When Mg5InGa (Ima2) is calculated with r2SCAN meta-GGA, the theoretical density is 3.37 g cm⁻³, the decomposition energy ΔEd (compound minus competing phases) is 9 meV atom⁻¹, the E_coh per atom is 2.09 eV/atom and the total density of states (TDOS) at EF is 0.35 per eV per atom. We ran r2SCAN, of the electrons alone, at long wavelengths on lithium orthoborate (P63/m) and found that its refractive index anisotropy (Δn) is 0.047 and its refractive index n is 1.486.